DFT results

## Ti2MnFe9N3 (P-3m1, #164)
MACE-MPA-0 (machine-learned potential) results
shear modulus (Hill average): 83.99 GPa
Young's modulus (Hill average): 219.7 GPa
highest zone-centre vibration of the computed cell: 487.1 cm⁻¹
energy of mixing from MnFe3N and TiFe3N in the Pm-3m structure: 2.885 meV/atom

## Hf3Zr3N4O6 (Cm)
MACE-MPA-0 (machine-learned potential) results
shear modulus (Hill average): 75.25 GPa
Young's modulus (Hill average): 197.5 GPa
Poisson's ratio (Hill average): 0.312

## MgCdZn2SeTe3 (Pm, #6)
PET-OMAD-S+D3(BJ) (machine-learned potential) results
shear modulus (Hill average): 16.87 GPa
Young's modulus (Hill average): 45.47 GPa
highest zone-centre vibration of the computed cell: 300.8 cm⁻¹
energy of mixing from Cd2Zn2SeTe3 and Mg2Zn2SeTe3 in the Pmm2 structure: 0.352 meV/atom

## ordered CdTe0.25Se0.75 (P-43m, #215)
bond-order (force field) results
shear modulus (Hill average): 16.28 GPa
Young's modulus (Hill average): 43.23 GPa
energy of mixing from CdTe and CdSe in the F-43m structure: 4.681 meV/atom
Poisson's ratio (Hill average): 0.328
longitudinal speed of sound in a polycrystal: 3.305 km/s
transverse speed of sound in a polycrystal: 1.674 km/s

## In2CO (P3m1, #156)
SevenNet-l3i5 (machine-learned potential) results
shear modulus (Hill average): 37.09 GPa
Young's modulus (Hill average): 98.38 GPa
elastic constant C11: 172.7 GPa
elastic constant C12: 87.27 GPa
elastic constant C13: 73.74 GPa
elastic constant C33: 92.83 GPa

## TiSnSe4 (Imma, #74)
SevenNet-0 (machine-learned potential) results
shear modulus (Hill average): 11.47 GPa
Young's modulus (Hill average): 30.18 GPa

## HfPtSSe3 (Pm)
LDA results
remark: doubtful
shear modulus (Hill average): 29.60 GPa
Young's modulus (Hill average): 74.40 GPa
Poisson's ratio (Hill average): 0.257

## InCu3O2 (R-3m, #166)
PBE results
shear modulus (Hill average): 8.43 GPa
Young's modulus (Hill average): 23.85 GPa
elastic constant C11: 64.74 GPa
elastic constant C12: 37.09 GPa
elastic constant C13: 39.37 GPa
elastic constant C33: 59.33 GPa